Calculated properties

According to r2SCAN, Ag₂Cr₃NbS₈ (C2) has a rate of change of the band gap with pressure of -4.2 meV/GPa, a theoretical bandgap volume deformation potential α_V of 0.36 eV, a theoretical rate of change of the minimum vertical gap with the natural logarithm of volume of 0.36 eV, a fractional change in magnetic moment per fractional change in volume of 0.42 and a bulk modulus B of 84.2 GPa. At the r²SCAN+rVV10 level, SrAu₂GeSe₄ (I222) shows a rate of change of the band gap with pressure of -208 meV/GPa, a theoretical bandgap volume deformation potential α_V of 6.46 eV, a theoretical rate of change of the minimum vertical gap with the natural logarithm of volume of 6.46 eV and a bulk modulus B of 31.0 GPa.